{"formula": "monoclinic hafnium oxide", "sg": "No. 14", "case": "substitutional P impurity at the O site, 4-coordinate O site, mean O–Hf bond length 2.20 Å, spin-only moments 1 μB (charge +4) and 0 μB (charge +3)", "xc": "HISS", "remark": "it has rearranged away from the named sites; one charge is never the lowest (negative U); an unsure charge correction; the host also self-traps holes; such values missed their lab check", "PL band width W(0 K) for hole capture by the +3 state [eV]": 0.50}